First-principles data

| crystal | symmetry | functional | volume [A^3/atom] |
|---|---|---|---|
| Ag2H | P-3m1 | r²SCAN | 12.6 |